Simulation summary

Pt₂Se₃Te [P3m1], two-dimensional structure, 1-layer-thick film by DFT (LDA) (remark: doubtful) → electron affinity 5.19 eV
GaAlN₂ [P3m1], (112̄0) face, 6.3 Å slab by DFT-PBEsol → electron affinity 3.65 eV